Calculations on a substitutional magnesium impurity at the boron site adjacent to a nitrogen vacancy in zinc blende BN (charge -1, spin 1/2, about Cs symmetry, nucleus: B with 3 N at 1.54 to 1.55 Å, with the most spin) with r²SCAN on HSE06 geometries yield a ¹¹B quadrupolar coupling constant CQ of -1.16 MHz and an atomic spin population (Voronoi partitioning) of 0.538 electrons.